PET-OMAD-S+D3(BJ) (machine-learned potential) predicts that Li2TiI6 (R-3) has a volume of 28.2 Å³/atom.